DFT results

## YbAg2Si2 (space group I4/mmm), (100) surface, 4.1 Å film
HSE06 results
remark: doubtful
near-Fermi-level density of states (DOS, window half-width ≈ 0.2 eV): 0.552 states/eV per atom

## trigonal MoTa2Ti6 (space group P-3), neutral vacant Ta site (VTa), periodic cell with 27 atoms
GGA-PBEsol results
near-Fermi-level density of states (DOS, window half-width ≈ 0.4 eV): 1.282 states/eV per atom

## hexagonal Ni2PdCo(11-20) surface (space group P-6m2), 6.4 Å slab
vdW-DF-C09 results
magnetization M: 0.89 μB per atom

## tetragonal PdLaSb2(1 0 0) surface (space group P4/nmm), 6.7 Å slab
HSE06 results
calculated band-gap energy: 0.00 eV

## HfPd8Al2 (space group Immm)
r²SCAN+SOC results
near-Fermi-level density of states (DOS, window half-width ≈ 0.4 eV): 0.314 states/eV per atom

## triclinic SnZnAg2S3Te (space group P1), Bi replacing Te (BiTe), 1 in every 5 substituted
r²SCAN+rVV10 results
total magnetization of the cell: 1 Bohr magnetons
maximum spin magnetic moment on a single atom: 0.264 Bohr magnetons

## Sr2ScSbO6, (010) film, about 11 Å thick, with Se for the outermost O
HSE06 results
E_vac − E_CBM: 4.95 eV

## chalcopyrite ZnGeAs2 (space group I-42d), Fe substituting for Ge, 1 in 8
vdW-DF2 results
remark: doubtful: it includes the strain energy of another functional's geometry
substitutional energy: 0.82 eV

## rhombohedral W3V2Ti2 (space group R-3m), neutral vacant Ti site (Va_{Ti}), 28 atoms per supercell, pure elements as reference
r²SCAN results
E_f: 3.00 eV

## hexagonal Cr6ScGe6(10-11) surface (space group P6/mmm), 7.6 Å slab
GGA-PBEsol results
remark: doubtful
calculated band-gap energy: 0.00 eV

## KSrBrI2 (space group Cmcm)
SevenNet-l3i5+D3(BJ) (machine-learned potential) results
isotropic shear modulus μ (Hill approximation): 6.45 GPa
E_Hill: 17.12 GPa
Poisson's ratio (Voigt–Reuss–Hill average): 0.327

## ZrWMo2S8 (space group P-6m2), neutral Mo vacancy, 36-atom cell
r²SCAN+rVV10 results
mean outward displacement of first-shell atoms from the defect site: 0.052 Å
displacement d_max of the most displaced host atom: 0.332 Å

## orthorhombic NiRb2S2(1 0 0) surface (space group Immm), 10.3 Å slab
HSE06 results
ionization potential: 2.16 eV

## monoclinic AuAg7Ca2P4 (space group Pm)
PET-MAD-S 1.6 (machine-learned potential) results
remark: doubtful: the cell and its end members may not have kept one structure
mixing enthalpy with respect to P42/mnm CaAg4P2 and P42/mnm CaAu4P2: -0.928 meV per atom

## hexagonal In4Rh2Sc3 (space group P-6), Al replacing In (AlIn) (12-fold site), 1 in every 12 substituted
GGA-PBEsol results
substitutional energy: -0.33 eV

## tetragonal RhIr4Mo5 (space group P4/mmm)
GGA-PBEsol results
near-Fermi-level density of states (DOS, window half-width ≈ 0.4 eV): 0.628 states/eV per atom

## tetragonal Bi5InCa2 (space group I4/mmm)
r²SCAN+D3(BJ) results
near-Fermi-level density of states (DOS, window half-width ≈ 0.4 eV): 0.457 states/eV per atom

## monoclinic SnPd3Ag2(0 1 0) surface (space group C2/m), 8.3 Å slab
PET-OMAD-S (machine-learned potential) results
surface energy: 1.31 J/m^2

## RhPtCu4 (space group P4/mmm), (110) surface, 5.7 Å film
r²SCAN results
calculated band-gap energy: 0.00 eV

## W3MoS4Te4, Cl substituting for S (site 2 of 2) in a sheet, 1 in 12
GGA-PBEsol results
calculated maximum gap around the Fermi energy: 1.139 eV
calculated energy gap between occupied and unoccupied states: 0.000 eV

## InSc2N, slab cut parallel to the (10-10) plane, approximately 14 Å thick, indexed in the unit cell of the ordered structure
GGA-PBEsol results
a-axis lattice constant: 3.234 Å
b lattice parameter: 14.78 Å
average nearest-neighbor distance: 2.401 Å
separation of the outermost nuclei along the surface normal: 13.06 Å

## orthorhombic Zn2MgS2Se(1 0 0) surface (space group Imm2), 7.8 Å slab
r²SCAN results
E_vac − E_CBM: 3.27 eV

## In3Al2PSb4 (space group Cm), (010) surface, 4.4 Å film
HSE06 results
calculated minimum vertical band gap: 2.017 eV

## RhIr2, slab cut parallel to the (001) plane, approximately 11 Å thick, with Co on the outermost Rh sites
r²SCAN results
remark: doubtful
work function: 5.06 eV